Simulation summary

r2SCAN+rVV10 gives one H2 molecule in amorphous Ga2O3 (at one cell's lowest site, centred 2.41 Å from the nearest atom of the undisturbed glass, closest contact H to O 2.16 Å, at rest) (remark: a learned potential made the glass; for the intact gas, which may also react with the glass) a Bader charge q_mol of the molecule of -0.01 e, an intramolecular bond distance of 0.749 Å, a largest atomic displacement u_max (glass atoms only) of 0.10 Å and an energy cost of deforming the glass of 0.04 eV. r2SCAN+rVV10 gives one NO molecule in amorphous SiCN:H dielectric whose H atomic fraction is 21% (represented by Si46N32C26H28) (at one cell's bottleneck, in a ring of 9 Si, 4 C and 5 N atoms, centred 1.43 Å from the nearest atom of the undisturbed glass, closest contact N to H 1.84 Å, at the transition state) (remark: the glass is a bond-switching model; the search can miss sites where the gas takes an electron or reacts; for the intact gas, which may also react with the glass) a Bader charge q_mol of the molecule of -0.12 e, a spin population on the molecule normalised to that of the free molecule of 0.92, an intramolecular bond distance of 1.165 Å, a largest atomic displacement u_max (glass atoms only) of 0.91 Å and an energy cost of deforming the glass of 0.83 eV. r2SCAN+rVV10 gives one N2 molecule in a-Si2N2O (solute at rest in its lowest-energy site in one amorphous cell, centred 2.38 Å from the nearest atom of the solute-free host, minimum solute–host separation r(N–O) = 2.51 Å) (remark: a learned potential made the glass; for the intact gas, which may also react with the glass) a Bader charge q_mol of the molecule of -0.07 e, an intramolecular bond distance of 1.114 Å, a largest atomic displacement u_max (glass atoms only) of 0.19 Å and an energy cost of deforming the glass of 0.22 eV. r2SCAN+rVV10 predicts that one CO2 molecule in hydrogenated amorphous silicon carbonitride (SiCN:H) with 39% H (modelled as Si36N22C28H54) (at one cell's bottleneck, centred 2.18 Å from the nearest atom of the undisturbed glass, closest contact O to H 2.37 Å, at the transition state) (remark: the glass is a bond-switching model; for the intact gas, which may also react with the glass; the top is approximate, as no saddle converged) has a Bader charge q_mol of the molecule of -0.04 e, a max. bond length (molecule) of 1.170 Å, a largest atomic displacement u_max (glass atoms only) of 0.58 Å and an energy cost of deforming the glass of 0.11 eV. r2SCAN+rVV10 gives one Cl2 molecule in low-density amorphous SiO2 (at the transition state in the bottleneck of one simulation cell, within a ring of 9 Si and 9 O, centered 2.82 Å from the nearest atom of the unperturbed glass, shortest contact Cl···O 2.96 Å) (remark: the glass is a bond-switching model) a Bader charge q_mol of the molecule of 0.02 e, an intramolecular bond distance of 1.980 Å, a largest atomic displacement u_max (glass atoms only) of 0.26 Å and an energy cost of deforming the glass of 0.12 eV. r2SCAN+rVV10 predicts that one Cl2 molecule in BPSG (Si28B6P4O75 model, Si:B:P = 14:3:2) (at the saddle point of the bottleneck found in one amorphous cell, encircled by 8 Si, 1 P and 9 O atoms, centered 2.29 Å from the closest unperturbed network atom, Cl and O making the closest contact at 2.68 Å) (remark: the glass is a bond-switching model; bonds of the glass change; a lower path may be missing) has a Bader charge q_mol of the molecule of 0.02 e, an intramolecular bond distance of 1.961 Å, a largest atomic displacement u_max (glass atoms only) of 2.36 Å, an energy cost of deforming the glass of 1.26 eV and a locked-in strain energy following removal of the guest species of 0.56 eV. r2SCAN+rVV10 gives one Cl2 molecule in hydrogenated amorphous carbon (a-C:H) with 36% H (modelled as C96H54) (at one cell's lowest site, centred 1.14 Å from the nearest atom of the undisturbed glass, closest contact Cl to H 2.44 Å, at rest) (remark: the glass is a bond-switching model; for the intact gas, which may also react with the glass) a Bader charge q_mol of the molecule of -0.24 e, an intramolecular bond distance of 2.042 Å, a largest atomic displacement u_max (glass atoms only) of 1.86 Å and an energy cost of deforming the glass of 1.14 eV. r2SCAN+rVV10 gives one CO2 molecule in amorphous Si28B24N54C8H10 cell representing SiBCN with 8 at.% H (solute at rest in its lowest-energy site in one amorphous cell, centred 3.12 Å from the nearest atom of the solute-free host, minimum solute–host separation r(O–H) = 2.53 Å) (remark: the glass is a bond-switching model; for the intact gas, which may also react with the glass) a Bader charge q_mol of the molecule of -0.04 e, a max. bond length (molecule) of 1.173 Å, a largest atomic displacement u_max (glass atoms only) of 0.11 Å and an energy cost of deforming the glass of 0.01 eV. r2SCAN+rVV10 gives one H2O molecule in fluorosilicate glass (SiOF) with 7% F (modelled as Si36F8O68) (at one cell's lowest site, centred 3.23 Å from the nearest atom of the undisturbed glass, closest contact H to F 2.33 Å, at rest) (remark: the glass is a bond-switching model) a Bader charge q_mol of the molecule of 0.01 e, a max. bond length (molecule) of 0.969 Å, a largest atomic displacement u_max (glass atoms only) of 0.07 Å and an energy cost of deforming the glass of 0.03 eV. r2SCAN+rVV10 gives one N2 molecule in amorphous Si4O5N2 (at one cell's lowest site, centred 2.83 Å from the nearest atom of the undisturbed glass, closest contact N to O 2.75 Å, at rest) (remark: a learned potential made the glass) a Bader charge q_mol of the molecule of -0.02 e, an intramolecular bond distance of 1.112 Å, a largest atomic displacement u_max (glass atoms only) of 0.09 Å and an energy cost of deforming the glass of 0.03 eV. r2SCAN+rVV10 predicts that one H2 molecule in OSG (SiCOH) with one methyl group per three Si atoms (modeled as Si30C10O55H30) (at one cell's bottleneck, in a ring of 11 Si and 11 O atoms, centred 1.76 Å from the nearest atom of the undisturbed glass, closest contact H to H 2.01 Å, at the transition state) (remark: the glass is a bond-switching model) has a Bader charge q_mol of the molecule of -0.01 e, an intramolecular bond distance of 0.739 Å, a largest atomic displacement u_max (glass atoms only) of 0.41 Å and an energy cost of deforming the glass of 0.13 eV. r2SCAN+rVV10 gives one NH3 molecule in hydrogenated a-SiC containing 42 atom % H (Si40C44H60 supercell) (at rest in the lowest-energy site of one cell, centered 1.76 Å from the nearest atom of the pristine glass, shortest H–H contact 1.82 Å) (remark: the glass is a bond-switching model) a Bader charge q_mol of the molecule of -0.02 e, a max. bond length (molecule) of 1.028 Å, a largest atomic displacement u_max (glass atoms only) of 1.11 Å and an energy cost of deforming the glass of 1.03 eV. r2SCAN+rVV10 gives one N2 molecule in amorphous organosilicate dielectric (SiCOH) averaging 0.67 methyl groups per silicon atom (simulated as Si27C18O45H54) (at the transition state in the bottleneck of one simulation cell, centered 1.8 Å from the nearest atom of the unperturbed glass, shortest contact N···H 2.45 Å) (remark: the glass is a bond-switching model; the gas only turns or shifts at the saddle; the top is approximate, as no saddle converged) a Bader charge q_mol of the molecule of -0.01 e, an intramolecular bond distance of 1.112 Å, a largest atomic displacement u_max (glass atoms only) of 1.25 Å and an energy cost of deforming the glass of 0.24 eV. r2SCAN+rVV10 predicts that one CO molecule in SiN:H (amorphous, H content 20 at.%, model Si44N62H26) (at the transition state in the bottleneck of one simulation cell, centered 1.66 Å from the nearest atom of the unperturbed glass, shortest contact C···H 2.24 Å) (remark: the glass is a bond-switching model; bonds of the glass change; for the intact gas, which may also react with the glass; the gas reacts beyond the saddle) has a Bader charge q_mol of the molecule of -0.20 e, an intramolecular bond distance of 1.157 Å, a largest atomic displacement u_max (glass atoms only) of 0.88 Å and an energy cost of deforming the glass of 1.07 eV. r2SCAN+rVV10 gives one CO2 molecule in amorphous carbon-doped silicon oxide (SiCOH) with a methyl/Si molar ratio of unity (represented by Si22C22O33H66) (at the transition state in the bottleneck of one simulation cell, centered 0.97 Å from the nearest atom of the unperturbed glass, shortest contact O···H 2.51 Å) (remark: the glass is a bond-switching model; a lower path may be missing) a Bader charge q_mol of the molecule of -0.04 e, a max. bond length (molecule) of 1.171 Å, a largest atomic displacement u_max (glass atoms only) of 2.24 Å and an energy cost of deforming the glass of 0.29 eV. r2SCAN+rVV10 predicts that one H2O molecule in OSG (SiCOH) with a Si-CH2-Si to Si-O-Si ratio of 1:3 (Si32C16O48H32 cell) (solute at rest in its lowest-energy site in one amorphous cell, centred 2.19 Å from the nearest atom of the solute-free host, minimum solute–host separation r(H–O) = 1.96 Å) (remark: the glass is a bond-switching model) has a Bader charge q_mol of the molecule of -0.01 e, a max. bond length (molecule) of 0.971 Å, a largest atomic displacement u_max (glass atoms only) of 0.25 Å and an energy cost of deforming the glass of 0.05 eV. r2SCAN+rVV10 gives one H2O molecule in a-Al2O3 (solute at rest in its lowest-energy site in one amorphous cell, centred 1.75 Å from the nearest atom of the solute-free host, minimum solute–host separation r(H–O) = 1.36 Å) (remark: a learned potential made the glass; bonds of the glass change; for the intact gas, which may also react with the glass) a Bader charge q_mol of the molecule of -0.15 e, a max. bond length (molecule) of 1.063 Å, a largest atomic displacement u_max (glass atoms only) of 1.19 Å, an energy cost of deforming the glass of 1.82 eV and a locked-in strain energy following removal of the guest species of 0.17 eV. r2SCAN+rVV10 gives one H2O molecule in amorphous Si40O40N18C10H14 cell representing SiOCN with 11 at.% H (saddle point at one cell's bottleneck, ring of 10 Si + 3 C + 2 N + 5 O, center 2.29 Å from the closest atom of the pristine glass, closest contact d(H–O) = 1.59 Å) (remark: the glass is a bond-switching model; for the intact gas, which may also react with the glass) a Bader charge q_mol of the molecule of -0.03 e, a max. bond length (molecule) of 0.972 Å, a largest atomic displacement u_max (glass atoms only) of 0.17 Å and an energy cost of deforming the glass of 0.23 eV. r2SCAN+rVV10 predicts that one CH4 molecule in phosphosilicate glass with one P to eight Si (modelled as Si32P4O74) (at one cell's lowest site, centred 3.07 Å from the nearest atom of the undisturbed glass, closest contact H to O 2.73 Å, at rest) (remark: the glass is a bond-switching model) has a Bader charge q_mol of the molecule of 0.01 e, a max. bond length (molecule) of 1.092 Å, a largest atomic displacement u_max (glass atoms only) of 0.12 Å and an energy cost of deforming the glass of 0.01 eV. r2SCAN+rVV10 gives one N2 molecule in a-ZrO2 (at the transition state in the bottleneck of one simulation cell, within a ring of 4 Zr and 4 O, centered 1.52 Å from the nearest atom of the unperturbed glass, shortest contact N···O 2.05 Å) (remark: a learned potential made the glass; for the intact gas, which may also react with the glass; a lower path may be missing) a Bader charge q_mol of the molecule of -0.26 e, an intramolecular bond distance of 1.137 Å, a largest atomic displacement u_max (glass atoms only) of 0.83 Å and an energy cost of deforming the glass of 2.04 eV. r2SCAN+rVV10 predicts that one HF molecule in a-SiO2 (1 OH per 6 Si, Si36O75H6 supercell) (solute at rest in its lowest-energy site in one amorphous cell, centred 1.65 Å from the nearest atom of the solute-free host, minimum solute–host separation r(H–O) = 1.55 Å) (remark: the glass is a bond-switching model) has a Bader charge q_mol of the molecule of -0.04 e, an intramolecular bond distance of 0.973 Å, a largest atomic displacement u_max (glass atoms only) of 0.83 Å and an energy cost of deforming the glass of 0.13 eV. r2SCAN+rVV10 predicts that one triplet O2 molecule in hydrogenated amorphous silicon, with 10% H (modelled as H12Si108) (at one cell's lowest site, centred 2.22 Å from the nearest atom of the undisturbed glass, closest contact O to H 2.35 Å, at rest) (remark: a learned potential made the glass; the search can miss sites where the gas takes an electron or reacts; for the intact gas, which may also react with the glass) has a Bader charge q_mol of the molecule of -0.19 e, a spin population on the molecule normalised to that of the free molecule of 0.93, an intramolecular bond distance of 1.238 Å, a largest atomic displacement u_max (glass atoms only) of 0.21 Å and an energy cost of deforming the glass of 0.05 eV. r2SCAN+rVV10 predicts that one H2 molecule in a-Nb2O5 (solute at rest in its lowest-energy site in one amorphous cell, centred 2.62 Å from the nearest atom of the solute-free host, minimum solute–host separation r(H–O) = 2.45 Å) (remark: a learned potential made the glass) has a Bader charge q_mol of the molecule of 0.02 e, an intramolecular bond distance of 0.754 Å, a largest atomic displacement u_max (glass atoms only) of 0.07 Å and an energy cost of deforming the glass of 0.03 eV.